DFT results

At the rMS-RPBEl level, the v_Pd⁰ defect (site 3 of 4) in TiMoPd6 (Pmm2, No. 25) (32-atom cell, from the pure elements) (remark: doubtful: it includes the strain energy of another functional's geometry) shows an E_form of 2.1 eV.
According to r²SCAN, the Cu_Ni⁰ defect in CoNiCu2 (R3m, No. 160) (36-atom cell, from the pure elements) (remark: doubtful: it includes the strain energy of another functional's geometry) has an E_form of 0.2 eV.
At the HSE level, a neutral Cu-on-Pd antisite in TaPd2Cu (I4/mmm) (32-atom cell, from the pure elements) (remark: doubtful: it includes the strain energy of another functional's geometry) shows an E_form of 1.6 eV.
At the rev-vdW-DF2 level, the v_Se⁰ defect in TlCuSe (P4/nmm, No. 129) (24-atom cell, from the pure elements) shows an E_form of 1.6 eV.
According to PET-OMat-S (machine-learned potential), the Pd_Fe⁰ defect in Fe4Pt3Pd (P4/mmm, No. 123) (32-atom cell, from the pure elements) has an E_form of 0.1 eV.
According to r2SCAN+D3(BJ)-ATM, the H_i⁰ defect in BaCu2GeS4 (P3121, No. 152) (24-atom cell, from the pure elements) has an E_form of 1.0 eV.
According to MACE-MPA-0 (machine-learned potential), a neutral Au vacancy in BaCaAu2As2 (P-3m1) (24-atom cell, from the pure elements) has an E_form of 0.6 eV.
According to r²SCAN, the v_N⁰ defect (site 2 of 4) in Ga2Al3N4P (R3m, No. 160) (30-atom cell, from the pure elements) has an E_form of 3.4 eV.
According to PET-MAD-S 1.6 (machine-learned potential), the Au_Zn⁰ defect in RuAuZn2 (P4/mmm, No. 123) (32-atom cell, from the pure elements) has an E_form of 1.5 eV.
At the r²SCAN level, the C_i⁰ defect in La2IrPt3Si4 (P-4m2, No. 115) (40-atom cell, from the pure elements) shows an E_form of 2.6 eV.
At the PBEsol+D3(BJ) level, a neutral Ga interstitial in Ca4Ga2Al (R-3m) (28-atom cell, from the pure elements) (remark: doubtful: it includes the strain energy of another functional's geometry) shows an E_form of -1.2 eV.
According to r²SCAN, a neutral Ga-on-Ir antisite in Mn2IrCo3Ga2 (P-4m2) (32-atom cell, from the pure elements) has an E_form of 0.6 eV.